DFT (r2SCAN) run on CuCN2 [Cmcm] (remark: doubtful: the cells may be in different spin or electronic states, so their differences needn't come from the stated change) finished: highest Gamma-point phonon wavenumber of the calculated cell = 1974 cm⁻¹
MACE-MPA-0 (machine-learned potential) run on AlVTa [Imma] finished: highest Gamma-point phonon wavenumber of the calculated cell = 441.1 cm⁻¹
DFT (r2SCAN) run on Bi3AuCu2Ca6 [Immm] finished: highest Gamma-point phonon wavenumber of the calculated cell = 191.3 cm⁻¹, energy of mixing ΔE_mix (reference states: Ca2AuBi and Ca2CuBi, both in space group Fm-3m) = -0.014 meV/atom
PET-MAD-S 1.6 (machine-learned potential) run on ordered BaYAgS2Te0.5Se0.5 [Amm2] finished: highest Gamma-point phonon wavenumber of the calculated cell = 268.1 cm⁻¹
DFT (r2SCAN) run on ordered In0.5Ga0.5As [P4/nmm] finished: highest Gamma-point phonon wavenumber of the calculated cell = 246.8 cm⁻¹
hybrid DFT (HSE06) run on ScYLa2O8 [Cm] finished: highest Gamma-point phonon wavenumber of the calculated cell = 963.1 cm⁻¹, energy of mixing ΔE_mix (reference states: LaYO4 and LaScO4, both in space group Cm) = 2.451 meV/atom
MACE-MPA-0+D3(BJ) (machine-learned potential) run on InIrHfMg [F-43m] finished: highest Gamma-point phonon wavenumber of the calculated cell = 313.6 cm⁻¹
SevenNet-l3i5 (machine-learned potential) run on CrCaOSe [Pmn21], on the lattice of CaCrOS (remark: doubtful: it relaxed to a cell whose proportions differ from the given one's by over 8%) finished: highest Gamma-point phonon wavenumber of the calculated cell = 420.7 cm⁻¹
hybrid DFT (HSE06) run on ordered Ga0.25Al0.75P0.75As0.25 [Pm] finished: highest Gamma-point phonon wavenumber of the calculated cell = 437.7 cm⁻¹
DFT (r2SCAN) run on ordered Cs0.5K0.5Na0.5Li0.5Te [Pmm2] finished: highest Gamma-point phonon wavenumber of the calculated cell = 257.7 cm⁻¹, energy of mixing ΔE_mix (reference states: CsKNa2Te2 and CsKLi2Te2, both in space group P4mm) = 18.09 meV/atom
DFT (r2SCAN) run on SnRaCl3F3 [P1] finished: highest Gamma-point phonon wavenumber of the calculated cell = 512.0 cm⁻¹
hybrid DFT (HSE06) run on ordered Lu2Te1.5S1.5 [Pm] finished: highest Gamma-point phonon wavenumber of the calculated cell = 294.8 cm⁻¹
hybrid DFT (HSE06) run on MnRb2I4 [I4/mmm], -0.75% biaxial strain in the (001) plane finished: highest Gamma-point phonon wavenumber of the calculated cell = 152.4 cm⁻¹, highest spin magnetic moment among all atomic sites = 4.662 μB, strain energy Es = 0.375 meV/atom, average of the two in-plane principal stresses (tension taken as positive) = -0.183 GPa
DFT (r2SCAN) run on ordered Cs0.5K0.5MgAs [P4mm] finished: highest Gamma-point phonon wavenumber of the calculated cell = 320.8 cm⁻¹
DFT (r2SCAN) run on manganese(II) selenide (MnSe) [I-4m2] finished: highest Gamma-point phonon wavenumber of the calculated cell = 214.4 cm⁻¹, highest spin magnetic moment among all atomic sites = 4.382 μB
DFT (PBEsol) run on SnGe6C [Cm] finished: highest Gamma-point phonon wavenumber of the calculated cell = 620.4 cm⁻¹
DFT (r2SCAN) run on Mg4SrSO4 [C2/m] finished: highest Gamma-point phonon wavenumber of the calculated cell = 524.0 cm⁻¹
MACE-MPA-0 (machine-learned potential) run on CrTiN2 [P4/mmm] finished: highest Gamma-point phonon wavenumber of the calculated cell = 418.9 cm⁻¹
DFT (r2SCAN) run on Sn3ZnMg2O6 [Fmm2] finished: highest Gamma-point phonon wavenumber of the calculated cell = 621.9 cm⁻¹, energy of mixing ΔE_mix (reference states: MgSnO2 and ZnSnO2, both in space group I4mm) = 6.899 meV/atom
AM05 run on BeCa2N2 [I4/mmm] finished: highest Gamma-point phonon wavenumber of the calculated cell = 1203 cm⁻¹
DFT (r2SCAN) run on AlBiO3 [C2/m] finished: highest Gamma-point phonon wavenumber of the calculated cell = 658.0 cm⁻¹
CHGNet 0.3.0 (machine-learned potential) run on PtGe [Imm2], on the lattice of SnGe finished: highest Gamma-point phonon wavenumber of the calculated cell = 247.5 cm⁻¹
r²SCAN+D3(BJ) run on ordered Ba0.4Sr0.4Ca0.2O [Cm] finished: highest Gamma-point phonon wavenumber of the calculated cell = 370.1 cm⁻¹
PET-OMat-S (machine-learned potential) run on InGa2BP4 [Cm] finished: highest Gamma-point phonon wavenumber of the calculated cell = 670.4 cm⁻¹
rVV10 run on ordered In2Se2.5S0.5 [Cm] finished: highest Gamma-point phonon wavenumber of the calculated cell = 261.7 cm⁻¹, energy of mixing ΔE_mix (reference states: In2S3 and In2Se3, both in space group Cm) = 4.980 meV/atom
HSE06+D3 run on B4Se4Cl3F [Amm2] finished: highest Gamma-point phonon wavenumber of the calculated cell = 1329 cm⁻¹, energy of mixing ΔE_mix (reference states: BSeF and BSeCl, both in space group Amm2) = -2.665 meV/atom
SevenNet-l3i5 (machine-learned potential) run on HfCuO3 [R3c] finished: highest Gamma-point phonon wavenumber of the calculated cell = 691.9 cm⁻¹
EAM (force field) run on AuNi [R-3m] finished: highest Gamma-point phonon wavenumber of the calculated cell = 211.1 cm⁻¹
DFT (r2SCAN) run on BaPtTe [I41md] finished: highest Gamma-point phonon wavenumber of the calculated cell = 162.8 cm⁻¹
DFT (PBEsol) run on ordered Mg0.5Zn0.5Se0.25S0.75 [C2] finished: highest Gamma-point phonon wavenumber of the calculated cell = 345.6 cm⁻¹, energy of mixing ΔE_mix (reference states: MgZnSe2 and MgZnS2, both in space group I-42d) = 4.117 meV/atom
hybrid DFT (HSE06) run on AuLaSbH [P3m1] finished: highest Gamma-point phonon wavenumber of the calculated cell = 1354 cm⁻¹
PET-OMat-S (machine-learned potential) run on L10 MnPd [P4/mmm], +1% uniaxial strain along [001] (remark: doubtful: it relaxed to a cell whose proportions differ from the given one's by over 8%) finished: highest Gamma-point phonon wavenumber of the calculated cell = 208.3 cm⁻¹, strain energy Es = 0.193 meV/atom, applied uniaxial stress (σ > 0 for tension) = 0.227 GPa